Crystal	Case	Functional	Remark	Result
unsupported 6-cation-layer ZrO2 (-111) slab cleaved from the monoclinic P21/c phase	clean film with 2 Ga on the Zr sublattice and 1 O vacancy per cell (A = 44 Å²), Ga in the second-outermost cation layer	r²SCAN on r²SCAN+rVV10 geometries	not checked against measurements	energy of solution per Ga ion, β-Ga2O3 taken up, monoclinic ZrO2 given off 1.017 eV per Ga; doping-induced change in the vacuum level difference (dopant-side surface minus opposite surface) 0.11 eV
a free-standing (10-10) film of 6 cation layers cut from wurtzite (P63mc) AlN	3×2 cell, bare, doped with 1 Ga for Al per 92 Å² cell, dopants in the second cation layer	PBEsol on r²SCAN+rVV10 geometries	not checked against measurements	solution energy (taking up wurtzite GaN and giving off wurtzite AlN) 0.028 eV per Ga; doping-induced change in the vacuum level difference (dopant-side surface minus opposite surface) 0.00 eV